One I atom captured by the Ti monovacancy in TiAlN2 in I4_1/amd, tetragonal (I coordinated by 6 N + 3 Ti, with an Al_Ti antisite) was studied in RPBE on rescaled r²SCAN geometries (remark: not checked against measurements; the small cell strains the interstitial, raising its energy; the lone vacancy reconstructs, with one Al atom moved from its own site to a site of Ti), where its binding energy E_b between the vacancy and the I interstitial (zero-point vibrations omitted, positive if binding is favourable) equals 3.78 eV and its energy released when the vacancy captures an interstitial I atom (positive if exothermic, with r²SCAN zero-point correction) equals 3.79 eV.

Within r²SCAN+rVV10 on rescaled r²SCAN geometries, one I atom captured by the Si monovacancy in TiSi2 in Cmcm, orthorhombic (most stable Si vacancy site, I with 4 Ti and 8 Si neighbors) (remark: not checked against measurements; the lowest interstitial has a host atom off its site, which may take a high barrier to reach; the small cell strains the interstitial, raising its energy; includes the vacancy's move to another kind of site) is found to have a binding energy E_b between the vacancy and the I interstitial (zero-point vibrations omitted, positive if binding is favourable) of 5.32 eV and an energy released when the vacancy captures an interstitial I atom (positive if exothermic, with r²SCAN zero-point correction) of 5.31 eV.